First-principles data

gas-phase ion-pair formation e⁻ + MgCp(OtBu) → MgCp⁺ + OtBu⁻ + e⁻
functional: ωB97M-V//ωB97X-D3(BJ)
remark: not checked against measurements
thermodynamic energy threshold E_thr at 0 K: 8.87 eV